K3NdAc2Se6 [C2/m] was studied in r²SCAN+rVV10 shifted to the HSE06 gap, where its refractive index at 589 nm (at 34° from c) equals 2.24, its refractive index at 589 nm (along b) equals 2.39 and its refractive index at 589 nm (at 49° from a) equals 2.39.